When Au₅Sn (space group R32, No. 155) (+1.5% axial strain in the [0001] direction) is calculated with PBEsol+D3(BJ), the density of states within about 0.2 eV of the Fermi level is 0.272 states/eV per atom.
When ZnGa₂Te₂Se₂ (space group C2, No. 5) is calculated with PBEsol, the bulk modulus is 39 GPa.